Within r²SCAN, a Zn atom (bonded to 5 O; to 4 O without the defect; 2.72 Å from the defect) at interstitial H (charge +1; as a hydroxyl; nearest metals Ga at 2.5 Å, Zn at 2.7 Å, In at 2.9 Å, Ga at 3.0 Å and In at 3.0 Å) in reduced-density amorphous InGaZnO$_{4}$ (ρ = 5.24 g cm⁻³) (remark: such values missed their lab check; a learned potential made the glass; the sign means little, as η is near 1) is found to have a C_Q(⁶⁷Zn) of -39.5 MHz and an asymmetry parameter of the nuclear quadrupole interaction of 0.97.